Calculated properties

reaction CHOH(a) → COH(a) + H(a) on PtSi(011), Si termination, b < a < c axis convention / harmonic transition-state theory on optB88-vdW//rev-vdW-DF2 (remark: the same calculation in rev-vdW-DF2 missed its lab check on barriers) / log10(k_f/s⁻¹) at 200 °C: -2.5 / log10(k_f/s⁻¹) at 300 °C: 0.2 / log10(k_f/s⁻¹) at 400 °C: 2.1
clean (0001) surface of ruthenium, reaction HfCl4 → HfCl3* + Cl* at a full inhibitor layer of methanethiol (bound by MeSH → CH3S* + ½ H2; 6.3 per nm²), less one molecule per cell,, 1.57 nm² supercell / optB88-vdW//r2SCAN+rVV10 (remark: not checked against measurements; the inhibitors move aside, over an unknown barrier) / reaction energy to the adsorbed products, relative to the separated reactants: -1.38 eV